DFT results

formula; system; theory; remark; relative energy of the transition state (zero: isolated neutral dangling bond + gaseous H2 + hole at the top of the Si valence band) [eV]; final-state energy relative to the isolated neutral dangling bond, gas-phase H2 and a hole at the Si VBM [eV]
near-interface Si dangling bond (back bonds: 2 Si, 1 O) in HfSiO4 on Si(001); 0.7 Å into the Si from interface 1, the upper (001) face of Si against HfSiO4, total charge +1, reaction: Si-H + H in a bond of the channel → bare Si + H2; r2SCAN meta-GGA; "one path at one site in one model; the same calculation in HSE06 missed its lab check"; 0.64; -0.01